With r2SCAN with HSE06 band edges, we obtain for K vacancy in KH4F5 in I41/a (remark: further charges may be stable) a (0/-) defect level above the top of the valence band of 3.94 eV and a (0/-) defect level below the bottom of the conduction band of 6.00 eV.

Calculations on O substituting for P (O_{P}) in HgP2 in Pna21, orthorhombic (site 4a at 0.01 0.73 0.15) with HSE06 hybrid DFT yield a (+/-) defect level above the top of the valence band of 1.20 eV and a (+/-) defect level below the bottom of the conduction band of 0.72 eV.

Calculations on the Ti–Zr complex (Ti_{Al}–Zr_{Al}) in α-Al2O3 with HSE06 hybrid DFT yield a (-/2-) defect level above the top of the valence band of 7.76 eV and a (-/2-) defect level below the bottom of the conduction band of 0.35 eV.

Calculations on a vacant Se site (Va_{Se}) in BaLaAuSeS2 in Cmcm, orthorhombic with HSE06 hybrid DFT (remark: further charges may be stable) yield a (2+/0) defect level above the top of the valence band of 0.68 eV, a (2+/0) defect level below the bottom of the conduction band of 1.75 eV, a (0/2-) defect level above the top of the valence band of 2.31 eV and a (0/2-) defect level below the bottom of the conduction band of 0.12 eV.

Calculations on Be substituting for B (Be_{B}) in Rb2SbB3O8 in P21/c, monoclinic (site 4e at 0.1 0.17 0.71) with r2SCAN with HSE06 band edges yield a (+/0) defect level above the top of the valence band of 0.33 eV, a (+/0) defect level below the bottom of the conduction band of 5.35 eV, a (0/-) defect level above the top of the valence band of 1.65 eV and a (0/-) defect level below the bottom of the conduction band of 4.02 eV.

Calculations on Al on Si's site in α-quartz SiO2 in P3221 with HSE06 hybrid DFT yield a (+/0) defect level above the top of the valence band of 0.18 eV, a (+/0) defect level below the bottom of the conduction band of 7.60 eV, a (0/-) defect level above the top of the valence band of 1.32 eV and a (0/-) defect level below the bottom of the conduction band of 6.46 eV.

With r2SCAN with HSE06 band edges, we obtain for a Zr antisite on the Zn site (Zr_{Zn}) in Bi2ZnZrO6 in R3, rhombohedral (remark: further charges may be stable) a (2+/0) defect level above the top of the valence band of 3.14 eV and a (2+/0) defect level below the bottom of the conduction band of 1.12 eV.

Calculations on Li on Cd's site in Cd3SeS2 in Fdd2 (site 16b at 0.01 0.42 0.51) with r2SCAN+rVV10 with HSE06 band edges (remark: further charges may be stable) yield a (0/-) defect level above the top of the valence band of 0.28 eV and a (0/-) defect level below the bottom of the conduction band of 1.62 eV.

Calculations on N substituting for Se (N_{Se}) in Zn3TeSe2 in Cc, monoclinic (site 4a at 0.39 0.25 0.63) with r2SCAN+rVV10 with HSE06 band edges yield a (0/-) defect level above the top of the valence band of 0.06 eV and a (0/-) defect level below the bottom of the conduction band of 2.21 eV.

Calculations on Mg substituting for Al (Mg_{Al}) in Ga7AlP8 in F-43m, cubic with HSE06 hybrid DFT yield a (0/-) defect level above the top of the valence band of 0.07 eV and a (0/-) defect level below the bottom of the conduction band of 2.20 eV.

With HSE06 hybrid DFT, we obtain for the Ag–Al complex (Ag_{Zn}–Al_{Zn}) in sphalerite (ZnS) a (+/0) defect level above the top of the valence band of 0.25 eV and a (+/0) defect level below the bottom of the conduction band of 3.13 eV.

With r2SCAN with HSE06 band edges, we obtain for Na on Cd's site in Na6CdCl8 in Fm-3m (remark: further charges may be stable) a (0/-) defect level above the top of the valence band of 1.80 eV and a (0/-) defect level below the bottom of the conduction band of 3.80 eV.